Calculated properties

Formula & Symmetry & Functional & Remark & Result \\
\hline
NbMg3SbO8 & R3m & DFT-r2SCAN & doubtful: two programs disagree under PBEsol & birefringence (extraordinary less ordinary index) 0.044 \\
AlCoIrZr & F-43m & DFT-r2SCAN & - & elastic constant C12 144.5 GPa; elastic constant C44 102.8 GPa; largest spin moment on one atom 1.320 μB; Poisson's ratio (Hill average) 0.302; longitudinal speed of sound in a polycrystal 5.449 km/s; transverse speed of sound in a polycrystal 2.899 km/s \\
PbH2CdO2Cl2 & P3m1 & rev-vdW-DF2 & - & computed band gap 2.12 eV \\
CuAu2Si & P4/mmm & rev-vdW-DF2 & doubtful: it includes the strain energy of another functional's geometry & formation energy 0.08 eV/atom \\
Re4S5Se3 & P3m1 & HSE06+D3(BJ) & - & volume 16.9 Å³/atom \\
Al2Ir5La & I4/mmm & DFT-r2SCAN & - & volume 15.6 Å³/atom \\
Nb2LuLaO8 & I-4 & DFT-r2SCAN & - & highest zone-centre vibration of the computed cell 804.2 cm⁻¹ \\
Ca4Se2BrCl3 & Cm & DFT-PBEsol & without LO-TO splitting & highest zone-center phonon 267 cm-1 \\